Computed values

With optB88-vdW//rev-vdW-DF2, we obtain for layer of P adatoms on the Al-terminated (100) surface of RuAl (slab area 1.07 × 10⁻¹⁴ cm² per cell) (remark: not checked against measurements; at best metastable in rev-vdW-DF2) a mean energy of formation per adsorbate from PH3(g) and H2(g) at 14.9 per nm² of -0.35 eV.